Computed values

Compound  Symmetry  Method  Result
NaTm(CO3)2  C2/c  DFT-r2SCAN  volume 11.8 Å³/atom
Cs3K2TcO6  C2/m  r²SCAN shifted to the HSE06 gap  refractive index at long wavelengths 2.11; electronic permittivity 4.47; refractive index at 589 nm 2.29; birefringence at long wavelengths 0.093; birefringence at 589 nm 0.166; Abbe number 6.8
P₄O₆S  #14  r²SCAN with spin–orbit coupling  r2SCAN gap with the coupling 3.73 eV
C₁₂H₁₅N₃S₂  #9  r²SCAN+rVV10  calculated band gap 3.15 eV
Sr₂IrPt₃Ge₄  #115  DFT-r2SCAN  electrons per atom (filled shells, Ge 4p) 3.0; band centre from the Fermi level (filled shells, Ge 4p) -3.85 eV
C36H16F10O2  P-1  r²SCAN+rVV10  electrons per atom (filled shells, C 2p) 2.6; band centre from the valence band top (filled shells, C 2p) -5.27 eV; electrons per atom (filled shells, H 1s) 0.7; band centre from the valence band top (filled shells, H 1s) -6.13 eV; electrons per atom (filled shells, O 2p) 4.5; band centre from the valence band top (filled shells, O 2p) -4.06 eV
BaLa2S4  Cmcm  r²SCAN+rVV10  volume 29.1 Å³/atom
Y₅NiRh₄  #123  DFT-r2SCAN  wavelength (dip in reflectance) 500 nm; reflectance (dip in reflectance) 34 %